First-principles data

Task: estimate the r2SCAN+U, at the ground state's structure result for LiSr4B3N6 (Im-3m).
Answer: estimated depth of Ce³⁺'s 5d level below the conduction band 0.06 eV

Q: What does r²SCAN give for Y2MoO6 (P2/c)?
A: The density is 5.51 g/cm³ and the cohesive energy is 6.63 eV/atom.

Q: What does r2SCAN+rVV10 give for CdBeSe2 (I-42d)?
A: The binding energy of a hydrogen-like donor is 31.2 meV, the orbital radius of a hydrogen-like donor is 24.7 Å and the static permittivity that screens a point charge is 9.3.

Task: estimate the HSE result for Na3Be2ZnP3 (Cmcm).
Answer: theoretical band gap 2.2 eV